First-principles data

| Crystal | Case | Functional | Remark | Result |
|---|---|---|---|---|
| substitutional C at the Pt site 1.0 Å below the Si-terminated PtSi(011) surface | indexed with b < a < c, C off-site after relaxation | RPBE on rescaled rev-vdW-DF2 geometries | the same calculation in rev-vdW-DF2 missed its lab check on pure metals | substitution energy (C taken from gaseous CH4 minus 2 H2, Pt returned to solid Pt) 4.36 eV; segregation energy (from the like site 4.0 Å deep, negative if this site is favored) 0.14 eV |
| bimolecular gas-phase insertion step SiCl2 + MoO2I2 → MoO2(SiCl2I)I | - | ωB97M-V//ωB97X-D3(BJ) | - | Eckart tunneling factor at the highest transition state (100 °C) 1; Eckart tunneling factor at the highest transition state (200 °C) 1; Eckart tunneling factor at the highest transition state (300 °C) 1; Eckart tunneling factor at the highest transition state (400 °C) 1 |